With r²SCAN, we obtain for the asymmetric 69° grain boundary (-3 -7 5)/(3 -1 11) in L10 TiAl (remark: without spin, though a magnetic state lies lower) an excess volume per area of 0.29 Å, a shortest Al-Al distance of 2.55 Å, a shortest Al-Ti distance of 2.59 Å and a shortest Ti-Ti distance of 2.54 Å.